First-principles data

bare m-HfO2(-111) surface, N atom (in C6H4N3; bonded to C and N, and to Hf of the surface) of reacted benzotriazole (split into C6H4N3 (on Hf) and H (on O)), at a coverage of 0.76/nm² | r2SCAN on r2SCAN+rVV10 geometries (remark: other products may be lower) | ground-state Bader charge of N: -0.89 e | N Bader charge (core-hole state, incl. hole charge): -0.88 e | number of electrons gained by the adsorbate on core-hole formation from Bader analysis, which overestimates the charge transfer: 0.20
antipolar Pbca phase of HfO2 with Sc substituted on 6.25% of the cation sites and 1.56% of the O sites vacant for charge compensation, coherent with the (111) plane of the polar phase at -1% biaxial strain, in its own most stable orientation, one SQS supercell (Hf30Sc2O63) | r2SCAN+rVV10 | average QTAIM atomic charge of Sc: 2.11 e | average QTAIM atomic charge of Hf: 2.73 e | average QTAIM atomic charge of O: -1.36 e
sinoite (disilicon dinitride oxide), nickel dopant on a silicon site, charge +1, spin 5/2, about C1 symmetry, nucleus: O with 1 Si at 1.61 Å and 1 Ni at 1.75 Å, 1.75 Å from the atom with the most spin | DFT-HSE06 | spin-up minus spin-down p occupation in the atom's PAW sphere: 0.220 electrons
amorphous In-Ga-Zn oxide (In:Ga:Zn = 2:3:1), O atom (bonded to 2 In, 1 Ga and 1 Zn; 3.04 Å from the defect) at an O vacancy (charge 0; the missing O was bonded to 1 In and 2 Ga; nearest metals Ga at 1.7 Å, Ga at 1.8 Å, In at 2.6 Å, In at 3.2 Å and Zn at 3.5 Å) | HSE06 on r2SCAN geometries (remark: such values missed their lab check; a learned potential made the glass) | C_Q(¹⁷O): 3.93 MHz
monoclinic gallium(III) oxide, defect pair of a carbon dopant on an oxygen site and a nitrogen dopant on an oxygen site, defect charge +1, O site with CN = 3, C1 point symmetry | DFT-r2SCAN | bond length r(C–N) in the defect centre: 1.300 angstrom | net spin magnetic moment: 0 μB
silanol-terminated SiO2 (α-cristobalite, (101) face) with 4.9 single ≡Si–OH sites per nm², O atom (in CH3AlClO3; bonded to H and O; accepting an H bond from O, donating an H bond to O) of the adsorbed product of the step O-AlMeCl* + O3 → O-AlCl(CH2-OOOH)* (earlier: AlMe2Cl monomer binds at O-H and loses Me as CH4), at a coverage of 0.61/nm² | r2SCAN on r2SCAN+rVV10 geometries (remark: the product may have lower forms; less sure, as electrons probably drifted into a level that the hole pulls down) | O Bader charge (core-hole state, incl. hole charge): -0.54 e | number of electrons gained by the adsorbate on core-hole formation from Bader analysis, which overestimates the charge transfer: 0.14
cubic HfC (hafnium monocarbide) [Fm-3m], indium dopant on a carbon site | PBEsol on r2SCAN geometries (remark: not checked against measurements) | heat of solution of indium (references: bulk In, diamond-phase carbon): 6.36 eV
monoclinic (P21/c) ZrO2 with N on 1.56% of the anion sites and F on 1.56% of the anion sites, fully relaxed Zr32O62NF supercell | HSE06 on r2SCAN+rVV10 geometries (remark: not checked against measurements) | E_HOMO − E_HOMO(polar Pca2_1 phase), anion-aligned: 0.00 eV | conduction-band-minimum shift from the polar Pca21 phase's value, anion-aligned: -0.27 eV
3C-SiC [F-43m], vanadium (V, which isn't a vacancy) on Si's site, 3C polytype, charge -1, spin 1, about Td symmetry, nucleus: Si with 4 C at 1.88 to 1.89 Å, 4.35 Å from the atom with the most spin, mean of 6 alike | DFT-HSE06 (remark: the isotropic part lacks core polarization) | ²⁹Si Fermi contact term: -0.56 MHz | anisotropic ²⁹Si hyperfine constant b (A∥ = a + 2b): -0.20 MHz
transition state in the aqueous cleavage of the Hf-N bond of HfF3-NH2 (a cluster model of the oxidised surface of a nitride of Hf) by OH⁻, 3 further explicit waters, etchant at 1 mol/L, hydrolysis; at this point: Hf-N breaks | B3LYP-D4/C-PCM | r(Hf–N_leaving): 2.923 angstrom | imag. freq. (abs. value): 188 cm-1
oxygen interstitial defect in a-Ga-Zn-O, Ga/Zn = 5/1, where the defect of charge 0 is a peroxide species, first O coordinated to Ga at 1.98 Å and Zn at 2.02 Å, second to Ga at 1.89 Å and Zn at 2.06 Å, E_F at the bottom of the conduction band, with respect to 1/2 O2 | DFT-r2SCAN (remark: a learned potential made the glass; not checked against measurements, and a related check on crystals missed; one site in one model; includes a lasting rearrangement of the glass) | energy of formation for charge state 0: 0.80 eV
amorphous In-Zn-O with In:Zn = 1:3, O atom (bonded to 1 In and 2 Zn; to 1 In and 3 Zn without the defect; 3.43 Å from the defect) at an O vacancy with one H 3.2 Å away (charge -1; as H on metal; the missing O was bonded to 4 Zn; the metals nearest to the vacant site are Zn at 1.5 Å, Zn at 1.6 Å, Zn at 2.0 Å, Zn at 2.7 Å and Zn at 3.2 Å) | LAK on r2SCAN geometries (remark: such values missed their lab check; a learned potential made the glass; it may ionize in a larger cell; metals trap two of the electrons, and in HSE06 such forms are almost never as stable as charge +1) | C_Q(¹⁷O): 3.41 MHz
gas-phase WH2(O)F2 + BH3 ligand-exchange product complex before dissociation into WH3(O)F and BH2F, singlet state | r2SCAN-D4//ωB97X-D3(BJ) (ωB97X-V for some structures) (remark: not checked against measurements) | relative enthalpy ΔH at 298 K (isolated reactants taken as zero): -115.9 kJ mol⁻¹
reaction CpH* → (Cp)* + H* on Mo/Si-terminated tetragonal MoSi2(110) | harmonic transition-state theory on r2SCAN+rVV10//rev-vdW-DF2 (remark: the same calculation in rev-vdW-DF2 missed its lab check on barriers; the barrier may be too low, as DFT didn't follow the whole path) | log10(k_1/s⁻¹), forward step, T = 200 °C: 1.7 | log10(k_1/s⁻¹), forward step, T = 300 °C: 3.8 | log10(k_1/s⁻¹), forward step, T = 400 °C: 5.4 | lg(k_rev/s⁻¹) at 300 °C, site-normalised, unit coverages: 6.3 | log10 of the reaction probability per gas-surface collision at 300 °C: 0.0
clean Ir(111), O atom (bonded to H and C, and to Ir of the surface) of intact adsorbed tBuOH, at a coverage of 0.98/nm² | RPBE ΔSCF on r2SCAN+rVV10 geometries (remark: not checked against measurements) | core-level O 1s binding-energy shift (relative to O bonded to H and C in gaseous tBuOH, after adding the adsorbate-free surface's work function): -0.48 eV
wurtzite AlN [P63mc], Li on Al's site next to Li on Al's site, charge -1, spin 1/2, about C1 symmetry, nucleus: N with 4 Al at 1.88 to 1.90 Å, 3.48 Å from the atom with the most spin | r2SCAN on HSE06 geometries (remark: the ground state is unsure; in a test radical the isotropic part was over 25% off the all-electron value) | ¹⁴N Fermi contact hyperfine constant: 5.63 MHz | dipolar hyperfine coupling T of ¹⁴N (A∥ = A_iso + 2T): 1.46 MHz
orthorhombic Ni2Si (dinickel silicide) [Pnma], Os impurity, element-rich limits at μ_i = μ_i(pure element) or where a vacancy formation energy reaches zero, other compounds neglected | PBEsol on r2SCAN geometries (remark: not checked against measurements) | equilibrium activation energy for diffusion by the interstitial mechanism, relative to its most stable site (Ni-rich limit): 5.07 eV | equilibrium activation energy for diffusion by the interstitial mechanism, relative to its most stable site (Si-rich limit): 6.00 eV
reactant-complex minimum on the gas-phase potential energy surface for the protolysis Ti(CH3)Cl3 + HN(CH3)2 → Ti(N(CH3)2)(CH3)Cl2 + HCl, singlet state | ωB97X-D3(BJ) | entropy minus the summed entropies of the isolated reactants, all at 1 bar and 298 K: -168.3 J/(mol K) | Hirshfeld charge of the first reactant fragment: -0.27 e
gaseous GaMe2(OiPr), name: isopropoxodimethylgallium | binary-encounter-Bethe (BEB) theory on G0W0 levels//ωB97X-D3(BJ) (remark: not checked against measurements) | E(σ_max) for electron-impact ionization: 76 eV
amorphous In-Ga-O with In:Ga = 3:1, O atom (bonded to 2 In and 1 Ga; 3.63 Å from the defect) at an O vacancy holding one H (charge +1; as H on metal; the missing O was bonded to 4 In; nearest metals In at 2.0 Å, In at 2.2 Å, In at 2.4 Å, In at 2.6 Å and In at 3.3 Å) | DFT-r2SCAN (remark: such values missed their lab check; a learned potential made the glass) | C_Q(¹⁷O): 4.67 MHz | EFG asymmetry parameter η: 0.79
diamond cubic Si [Fd-3m], Au on Si's site next to interstitial vanadium (V, which isn't a vacancy), net spin 2 μB at charge +2 and 1 μB at charge +1 | DD-r2SCAN (remark: may be a broken-symmetry spin state; such barriers missed their lab check, and real ones can be far lower) | classical barrier to hole trapping by the defect in charge state +1, from configuration-coordinate curves: 0.00 eV | Marcus barrier height for hole trapping at the defect with charge +1: 0.00 eV
Hf0.5Zr0.5O2 (orthorhombic, (100) orientation) on SiO2 (amorphous), Hf atom (bonded to 6 O at 2.10 to 2.20 Å; 2.1 Å from the defect's centre; 3.6 Å into the orthorhombic Hf0.5Zr0.5O2 from the interface) at an O vacancy (charge 0; 4.5 Å into the orthorhombic Hf0.5Zr0.5O2 from the interface) in a stack | HSE06 ΔSCF (remark: atoms' shifts narrowly missed their lab check; one small model of the interface; the alloy is an ordered stand-in; the frozen core made Hf's shifts 21% too large in test molecules) | Hf 4f core-level binding-energy shift relative to the mean line inside the defect-free orthorhombic Hf0.5Zr0.5O2: -0.31 eV
GaN(0001) with three Cl for every four top Ga atoms, etch step *GaCl + *N + HF(g) + HF(g) → *GaCl-F + *N-H + HF(g), where F is shared with Ga and Ga (HF splitting its H-F bond over GaCl and N, with a second HF as the proton's relay), at one NGa₄ unit with initial-state N–Ga distances of 1.93, 1.94, 1.95 and 1.98 Å, lateral cell area 1.05 nm² | r2SCAN+rVV10 (remark: other bonds change too; the polar slab has an unscreened field; the saddle covers only a later part of the step) | zero-point energy correction to the activation barrier, relative to the adsorbed state: -0.04 eV | zero-point vibrational energy correction to the TS energy, with separated reactants as the zero of energy: 0.04 eV
cubic Ge (germanium) [Fd-3m], Ni_Ge at the perfect screw dislocation, Burgers vector 1/2⟨110⟩, line along ⟨110⟩, core structure: glide set, reconstructed with a double period, one defect per 16.1 Å of line | DFT-r2SCAN | Ni nearest-neighbour distance at the dislocation core (q = -1): 2.29 angstrom | Löwdin atomic charge of Ni at the dislocation core (defect charge state -1): 0.54 e | local magnetic moment of Ni at the dislocation core, charge state -1 (Hirshfeld partitioning): 0.22 μB | distance r from the core center, most stable site, charge state -1: 3.0 angstrom | ΔV/V (Voronoi) of its most favorable site in the clean core (q = -1): 5.4 %